{"formula": "Li4GaSbO6", "sg": "No. 5", "xc": "DFT-r2SCAN", "electron mass (at 8° from c) [m_e]": 0.62, "electron mass (across that direction) [m_e]": 0.50}
{"formula": "K2GeO3", "sg": "No. 36", "xc": "DFT-r2SCAN", "electron mass (along c) [m_e]": 0.46, "electron mass (along b) [m_e]": 0.48, "electron mass (along a) [m_e]": 0.50}
{"formula": "Ca2MgWO6", "sg": "C2/m", "xc": "DFT-r2SCAN", "electron mass (along b) [m_e]": 0.91, "electron mass (along c) [m_e]": 1.7, "electron mass (normal to the bc plane) [m_e]": 44}
{"formula": "CrSbO4", "sg": "No. 14", "xc": "r²SCAN+U", "electron mass (at 8° from the normal to the bc plane) [m_e]": 0.50, "electron mass (at 8° from c) [m_e]": 0.55, "electron mass (along b) [m_e]": 0.66}
{"formula": "Cm2H4Se", "sg": "R-3m", "xc": "DFT-r2SCAN", "electron mass (in the ab plane) [m_e]": 1.7, "electron mass (along c) [m_e]": 2.2}
{"formula": "Bi4FeAl7O18", "sg": "P2", "xc": "r²SCAN+U", "electron mass (along c) [m_e]": 42}
{"formula": "AlUTiO6", "sg": "No. 163", "xc": "r²SCAN+U", "electron mass (in the ab plane) [m_e]": 2.6, "electron mass (along c) [m_e]": 2.7}
{"formula": "C26H38Ge2N4", "sg": "P-1", "xc": "r²SCAN+rVV10", "electron mass (at 4° from [110]) [m_e]": 1.0, "electron mass (along [1−10]) [m_e]": 2.5}
{"formula": "AgCrSe2", "sg": "No. 166", "xc": "DFT-r2SCAN", "electron mass (in the ab plane) [m_e]": 0.53, "electron mass (along c) [m_e]": 1.3}
{"formula": "VIBr3", "sg": "No. 31", "xc": "r²SCAN+U+rVV10", "electron mass (along b) [m_e]": 4.0, "electron mass (along a) [m_e]": 4.2, "electron mass (along c) [m_e]": 6.7}
{"formula": "Ca2HfTiO6", "sg": "No. 14", "xc": "DFT-r2SCAN", "electron mass (at 2° from a) [m_e]": 1.4, "electron mass (across that direction) [m_e]": 1.3}
{"formula": "C12H18", "sg": "No. 2", "xc": "r²SCAN+rVV10", "electron mass (at 20° from [1−10]) [m_e]": 1.5, "electron mass (at 28° from the normal to the bc plane) [m_e]": 2.4, "electron mass (at 16° from [10−1]) [m_e]": 3.3}
{"formula": "RbKRuBr6", "sg": "No. 5", "xc": "r²SCAN+rVV10", "electron mass (along b) [m_e]": 16, "electron mass (at 7° from c) [m_e]": 26, "electron mass (at 7° from the normal to the bc plane) [m_e]": 37}
{"formula": "SbAsTe3", "sg": "No. 12", "xc": "r²SCAN+rVV10", "electron mass (at 40° from a) [m_e]": 0.081, "electron mass (along b) [m_e]": 0.75, "electron mass (at 40° from the normal to the ab plane) [m_e]": 1.3}
{"formula": "Pb2SBr2", "sg": "Cmcm", "xc": "r²SCAN+rVV10", "electron mass (along a) [m_e]": 0.30, "electron mass (along b) [m_e]": 0.40, "electron mass (along c) [m_e]": 0.54}
{"formula": "CaYAgTe2S", "sg": "No. 63", "xc": "r²SCAN+rVV10", "electron mass (along a) [m_e]": 0.38, "electron mass (along b) [m_e]": 0.72, "electron mass (along c) [m_e]": 1.0}